clean Cu(111), surface Cu atom (bonded to 9 Cu, and to Sn of the adsorbate; level with the adsorbate-free surface's top heavy atom; one of 2 alike) beside reacted SnCl4 (split into Cl2Sn (on Cu) and 2 × Cl (on Cu)), adsorbate coverage of 1.14 per nm² | PBEsol ΔSCF on r2SCAN+rVV10 geometries (remark: its lab check passed, but had no case like this; other products may be lower) | Cu 2p3/2 BE (vs. EF, one-point calibration to experiment): 932.89 eV | ΔEB(Cu 2p3/2) relative to the substrate line: 0.08 eV